Computed values

When a surface Si atom (bonded to 3 Si, and to Al of the adsorbate; 0.2 Å below the adsorbate-free surface's top heavy atom) beside intact adsorbed AlMe2(OiPr) on bare Si(100), with buckled dimers (p(2×2)) (coverage 0.85 per nm²) is calculated with PBEsol ΔSCF on r2SCAN+rVV10 geometries (remark: its lab check passed, but had no case like this; at best metastable, as a reacted form is lower), the core-level Si 2p3/2 binding energy (from the vacuum level of the adsorbate-free surface, calibrated to one measured line) is 103.98 eV and the core-level Si 2p3/2 binding-energy shift (relative to the substrate's own line) is -0.36 eV.
We ran PBEsol ΔSCF on r2SCAN+rVV10 geometries on a surface Si atom (bonded to 3 O, and to Br of the adsorbate; 1.5 Å below the adsorbate-free surface's top heavy atom) beside reacted HfBr4 (split into Br3Hf (on O and Si) and Br (on Si)) on dehydrated amorphous SiO2 with strained, exposed Si sites and 1.4 free OH/nm² (coverage 0.69 per nm²) (remark: its lab check passed, but had no case like this; one small patch, and a learned potential made the glass; the surface is metastable, as it has a lower form; other products may be lower) and found that its core-level Si 2p3/2 binding energy (from the vacuum level of the adsorbate-free surface, calibrated to one measured line) is 109.19 eV and its core-level Si 2p3/2 binding-energy shift (relative to the substrate's own line) is 0.61 eV.